Computed values

compound & symmetry & functional & result \\
\hline
Sr2In2O5 & C2/m, #12 & r²SCAN+SOC & VB spin splitting 0.00 meV; k-linear spin-splitting coefficient of the valence band 0.00 eV Å; conduction band spin-splitting energy 0.00 meV; conduction band spin splitting parameter αc 0.00 eV Å \\
Y4Pd3Ag & Pmm2, #25 & r²SCAN & absorption cross section per unit volume of a small sphere in water from 400 to 700 nm 26 μm²/μm³; absorption cross section per unit volume of a small sphere in water from 700 to 1350 nm 7.0 μm²/μm³ \\
Ba2La2Bi2P & I4/mmm, #139 & r²SCAN+rVV10 & DOS at the Fermi level 0.64 per eV per atom \\
SmCo3Ga2 & P6/mmm, #191 & r²SCAN & M_tot (excl. 4f) 0.00 μB per formula unit \\
L21 TmPd2Sn & - & r²SCAN & intensity reflection coefficient at 450 nm 29 %; intensity reflection coefficient at 550 nm 58 %; intensity reflection coefficient at 633 nm 60 %; intensity reflection coefficient at 650 nm 62 % \\
Sn2TeBr2 & R-3m & r²SCAN+rVV10 & electron effective mass mn* (density of states) 0.36 m_e; CB effective density of states at 300 K 5.5e+18 per cm³; splitting between the lowest and second-lowest conduction bands 0.58 eV; hole effective mass 0.59 m_e; hole density-of-states effective mass 0.56 m_e; effective valence band density of states (300 K) 1.1e+19 per cm³ \\
NOClF4 & I4cm, #108 & r²SCAN+rVV10 & G-modulus 7.6 GPa; tensile modulus 20.7 GPa; Poisson's ratio (μ) 0.37; theoretical density 2.46 g/cm^3; bulk modulus under hydrostatic loading 23.5 GPa; elastic anisotropy index Aᵁ 1.0 \\
Sr3V(BO3)3 & R-3 & r²SCAN+U shifted to the HSE06 gap & refractive index perpendicular to the c axis at 589 nm 1.76; index of refraction along c at a wavelength of 589 nm 1.79 \\